Crystal, Space group, Theory, Ag–Ag nearest-neighbor distance [Å], Nearest-neighbour Ca–Ag distance [Å]
intermetallic Ca3Ag11, "Immm, orthorhombic", r²SCAN, 2.73, 3.17